- ScAl<sub>2</sub>N<sub>3</sub> (Cmc2<sub>1</sub>): DFT-PBEsol (remark: doubtful: the cell and its end members may not have kept one structure) mixing energy relative to AlN and ScN in the P63mc structure 82.10 meV/atom